InP (indium phosphide), Hf-on-In substitution (Hf_In), charge +1, atom: P with 1 Hf at 2.50 Å and 3 In at 2.60 to 2.61 Å, 2.5 Å from the defect by HSE06 ΔSCF on r2SCAN geometries (remark: such values missed their lab check, which had only other elements; one k-point can split like atoms by about 0.3 eV) => P 2p core-level binding energy shift from the defect-free crystal 0.23 eV